Simulation summary

r2SCAN meta-GGA gives the (001) surface of SrSmAlO4 (I4mm) (remark: may be polar) a specific surface energy of 1.24 J/m².
r2SCAN meta-GGA predicts that In2Se5 (No. 12) has a calculated E_P at the smallest direct gap of 0.60 eV.
r2SCAN meta-GGA gives Mg3ReH7 (No. 194) a calculated E_P at the smallest direct gap of 0.00 eV.
r2SCAN meta-GGA predicts that Tb2Co3Ge5(101) (No. 72) has a specific surface energy of 1.19 J/m².
r2SCAN meta-GGA predicts that CsCu2TaSe4 (Ama2) has a formation energy per atom of -0.91 eV atom⁻¹.
r2SCAN meta-GGA predicts that double perovskite Ba2SmSbO6 (remark: 4f moments left out) has a magnetization M of 0.00 μB/atom.
r2SCAN with independent particles and HSE06's gap, at long wavelengths predicts that CaSnI4 (No. 12) (gap: HSE06, wavelength: 248, thickness: 500) has a static refractive index in the independent-particle approximation of 2.14 and a zero-frequency birefringence at the independent-particle level of 0.109.
r2SCAN meta-GGA gives Ca3Ni4As4 (No. 71) a width of the photon-energy range with indefinite permittivity of 0.00 eV, a chroma of 5, a lightness L* of 72, a CIE a* of 3, a b* of 4 and a smallest principal plasma frequency ħω_p of 3.17 eV.